{"compound": "first transition state in the aqueous cleavage of the B-O bond of B(OH)2-OSi(OH)3 (a cluster model of borosilicate glass) by HF", "system": "4 further explicit waters, etchant at 1 mol/L, associative path; at this point: B-F forms", "method": "ωB97M-V/SMD//B3LYP-D4", "Wiberg bond index of the B–O bond to the leaving group": 0.88, "central B atomic charge (IAO) [e]": 0.93, "IAO atomic charge on the departing O atom [e]": -0.89, "forming-bond B–F Wiberg index": 0.27}
{"compound": "the second transition state in the aqueous cleavage of the B-O bond of B(OH)2-OSi(OH)3 (a cluster model of borosilicate glass) by H3PO4", "system": "1 further explicit water, etchant at 1 mol/L, associative path; at this point: B-O breaks and H transfer", "method": "ωB97M-V/SMD//B3LYP-D4", "Wiberg bond index of the B–O bond to the leaving group": 0.55, "central B atomic charge (IAO) [e]": 0.89, "IAO atomic charge on the departing O atom [e]": -0.83}
{"compound": "second intermediate in the aqueous cleavage of the B-O bond of BF2-OSi(OH)3 (a cluster model of borosilicate glass) by HF2⁻ with NH4⁺", "system": "3 further explicit waters, etchant at 1 mol/L, its parts already together, associative path; at this point: adduct", "method": "ωB97M-V/SMD//B3LYP-D4", "Wiberg bond index of the B–O bond to the leaving group": 0.62, "central B atomic charge (IAO) [e]": 1.09, "IAO atomic charge on the departing O atom [e]": -0.76}